When a vanadium dopant on a Hf site in monoclinic hafnium oxide (charge +2, spin 1/2, about C1 symmetry, nucleus: Hf with 7 O at 2.02 to 2.25 Å, 2.2 Å from the atom with the most spin) is calculated with PBEsol on HSE06 geometries (remark: a lower, rearranged state exists), the spin-up minus spin-down electron count in the atom's Voronoi cell is -0.005 electrons.

We ran DD-PBE0 on HSE06 geometries on the Y-Si pair (Y_Hf–Si_Hf) in HfSiO4 (hafnium silicate) (space group I41/amd) (charge -2, spin 1/2, about C1 symmetry, nucleus: Si with 3 O at 1.70 to 1.75 Å, part of the defect and with the most spin) and found that its spin-up minus spin-down electron count in the atom's Voronoi cell is 0.629 electrons.

We ran DD-PBE0 on HSE06 geometries on the Zr-Al pair (Zr_La–Al_La) in hexagonal lanthanum oxide (charge 0, spin 1/2, about Cs symmetry, nucleus: Zr with 5 O at 2.05 to 2.34 Å and 1 Al at 3.12 Å, part of the defect and with the most spin) (remark: this charge is never the stable one) and found that its spin-up minus spin-down electron count in the atom's Voronoi cell is 0.461 electrons.

We ran r²SCAN on HSE06 geometries on the N-Bi pair (N_i–Bi_Si) in diamond cubic silicon (space group Fd-3m) (charge +1, spin 1/2, about Cs symmetry, nucleus: Si with 1 N at 1.76 Å and 3 Si at 2.33 to 2.41 Å, 3.08 Å from the atom with the most spin) (remark: sensitive to the k-mesh) and found that its spin-up minus spin-down electron count in the atom's Voronoi cell is 0.026 electrons.

We ran r²SCAN on HSE06 geometries on a Sr dopant on an Al site (Sr_Al) in 2H-aluminum nitride (charge +1, spin 1, about Cs symmetry, nucleus: N with 4 Al at 1.85 to 1.90 Å, 2.78 Å from the atom with the most spin, mean of 2 alike) and found that its spin-up minus spin-down electron count in the atom's Voronoi cell is 0.058 electrons.

We ran HSE06 on the Mn-Ge pair (Mn_Ga–Ge_Ga) in wurtzite gallium nitride (charge +1, spin 2, about C1 symmetry, nucleus: Mn with 4 N at 1.92 to 2.08 Å, part of the defect and with the most spin) and found that its spin-up minus spin-down electron count in the atom's Voronoi cell is 3.836 electrons, its atomic s spin population ρ_s (PAW sphere) is 0.027 electrons, its p-projected spin magnetization within the atom's PAW sphere is 0.049 electrons and its atomic d spin population ρ_d (PAW sphere) is 3.668 electrons.

When O on C's site next to Sc on Si's site in 4H-SiC (space group P63mc) (4H polytype, charge 0, spin 1/2, on the hexagonal site of C and the quasi-cubic site of Si, about C1 symmetry, nucleus: Sc with 1 O at 2.05 Å and 3 C at 2.11 to 2.15 Å, part of the defect, 3.05 Å from the atom with the most spin) is calculated with DD-PBE0 on HSE06 geometries, the spin-up minus spin-down electron count in the atom's Voronoi cell is 0.096 electrons.

When Al on Si's site next to Sn on Si's site in alpha-quartz SiO2 (space group P3221) (charge +1, spin 1, about C1 symmetry, nucleus: Sn with 4 O at 1.87 to 2.05 Å, part of the defect, 2.05 Å from the atom with the most spin) is calculated with PBEsol on HSE06 geometries (remark: HSE06, which gave the structure, may spread the hole too far), the spin-up minus spin-down electron count in the atom's Voronoi cell is -0.006 electrons.

We ran PBEsol on HSE06 geometries on the Ir interstitial (Ir_i) in beta-silicon nitride (charge -2, spin 1/2, about C3h symmetry, nucleus: Si with 4 N at 1.73 to 1.75 Å, 3.09 Å from the atom with the most spin, mean of 6 alike) (remark: this charge is never the stable one) and found that its spin-up minus spin-down electron count in the atom's Voronoi cell is 0.002 electrons.

When P on Ge's site next to interstitial O in zinc-blende SiGe (space group F-43m) (an ordered alloy, charge 0, spin 1/2, about Cs symmetry, nucleus: Si with 1 P at 2.32 Å and 3 Ge at 2.37 to 2.41 Å, 2.32 Å from the atom with the most spin, mean of 2 alike) is calculated with r²SCAN on HSE06 geometries (remark: this charge is never the stable one; probably depends on the cell's size; sensitive to the k-mesh), the spin-up minus spin-down electron count in the atom's Voronoi cell is 0.071 electrons.

When Mn on Mg's site in MgO (space group Fm-3m) (charge +1, spin 2, about D4h symmetry, nucleus: Mn with 6 O at 1.98 to 2.17 Å, part of the defect and with the most spin) is calculated with PBEsol on HSE06 geometries, the spin-up minus spin-down electron count in the atom's Voronoi cell is 3.594 electrons.

When the H-F pair (H_i–F_O) in zircon (ZrSiO4) (charge +1, spin 1/2, about C1 symmetry, nucleus: Si with 4 O at 1.60 to 1.73 Å, 3.11 Å from the atom with the most spin) is calculated with DD-PBE0 on HSE06 geometries (remark: this charge is never the stable one), the spin-up minus spin-down electron count in the atom's Voronoi cell is 0.001 electrons.

We ran r²SCAN on HSE06 geometries on the N-N pair (N_O–N_O) in rutile tin dioxide (space group P42/mnm) (charge 0, spin 1, about C2h symmetry, nucleus: Sn with 5 O at 2.04 to 2.08 Å and 1 N at 2.11 Å, 2.11 Å from the atom with the most spin, mean of 4 alike) and found that its spin-up minus spin-down electron count in the atom's Voronoi cell is -0.007 electrons.

When the H-vacancy pair (H_i–V_Ge) in diamond-cubic germanium (space group Fd-3m) (at the measured lattice, charge 0, spin 1/2, about Cs symmetry, nucleus: Ge with 4 Ge at 2.45 to 2.48 Å, 2.48 Å from the atom with the most spin, mean of 2 alike) is calculated with DD-PBE0 on HSE06 geometries (remark: probably depends on the cell's size; sensitive to the k-mesh), the spin-up minus spin-down electron count in the atom's Voronoi cell is 0.041 electrons.

We ran HSE06 on the Ta-Al pair (Ta_Hf–Al_Zr) in ordered Hf0.5Zr0.5O2 (space group Pc) (polar orthorhombic phase, Hf and Zr in alternate (001) planes, charge +1, spin 1/2, about C1 symmetry, nucleus: Ta with 7 O at 1.93 to 2.22 Å, part of the defect, 3.25 Å from the atom with the most spin) (remark: a lower, rearranged state exists) and found that its spin-up minus spin-down electron count in the atom's Voronoi cell is -0.003 electrons, its atomic s spin population ρ_s (PAW sphere) is -0.001 electrons and its atomic d spin population ρ_d (PAW sphere) is -0.003 electrons.

When an Os dopant on a Zr site (Os_Zr) in m-zirconia (charge -3, spin 1/2, about C1 symmetry, nucleus: Os with 4 O at 1.97 to 2.09 Å and 1 Zr at 2.64 Å, part of the defect and with the most spin) is calculated with HSE06 (remark: this charge is never the stable one), the spin-up minus spin-down electron count in the atom's Voronoi cell is 0.910 electrons, the atomic s spin population ρ_s (PAW sphere) is 0.057 electrons, the p-projected spin magnetization within the atom's PAW sphere is 0.005 electrons, the atomic d spin population ρ_d (PAW sphere) is 0.875 electrons and the f component of the site's PAW-sphere spin magnetisation is -0.004 electrons.

We ran DD-PBE0 on HSE06 geometries on Os on Ti's site in tetragonal SrTiO3 (space group I4/mcm) (charge -1, spin 1/2, about C4h symmetry, nucleus: Ti with 6 O at 1.90 to 1.99 Å, 3.89 Å from the atom with the most spin, mean of 4 alike) (remark: some of the distortion may be the host's own) and found that its spin-up minus spin-down electron count in the atom's Voronoi cell is 0.005 electrons.

When the Te-Si pair (Te_P–Si_Ga) in cubic gallium phosphide (charge +1, spin 1/2, about C3v symmetry, nucleus: Te with 3 Ga at 2.64 Å and 1 Si at 2.87 Å, part of the defect, 2.87 Å from the atom with the most spin) is calculated with r²SCAN on HSE06 geometries (remark: this charge is never the stable one), the spin-up minus spin-down electron count in the atom's Voronoi cell is 0.033 electrons.

We ran r²SCAN on HSE06 geometries on the Si-Hf pair (Si_Ge–Hf_Ge) in α-quartz germanium dioxide (charge +1, spin 1/2, about C1 symmetry, nucleus: Si with 4 O at 1.59 to 1.69 Å, part of the defect, 1.69 Å from the atom with the most spin) (remark: HSE06, which gave the structure, may spread the hole too far) and found that its spin-up minus spin-down electron count in the atom's Voronoi cell is -0.015 electrons.

When the Si-Al pair (Si_Y–Al_Y) in cubic yttrium oxide (space group Ia-3) (charge 0, spin 1/2, on the Y site with 6 O at a mean 2.28 Å and the Y site with 6 O at a mean 2.28 Å, about C1 symmetry, nucleus: Al with 5 O at 1.84 to 2.08 Å, part of the defect, 5.55 Å from the atom with the most spin) is calculated with PBEsol on HSE06 geometries (remark: this charge is never the stable one), the spin-up minus spin-down electron count in the atom's Voronoi cell is 0.002 electrons.

We ran HSE06 on the C-C pair (C_N–C_N) in sinoite (disilicon dinitride oxide) (charge 0, spin 1, about C1 symmetry, nucleus: Si with 1 O at 1.63 Å, 2 N at 1.72 to 1.73 Å and 1 C at 1.81 Å, 1.81 Å from the atom with the most spin) and found that its spin-up minus spin-down electron count in the atom's Voronoi cell is 0.018 electrons, its atomic s spin population ρ_s (PAW sphere) is -0.004 electrons, its p-projected spin magnetization within the atom's PAW sphere is -0.005 electrons and its atomic d spin population ρ_d (PAW sphere) is 0.009 electrons.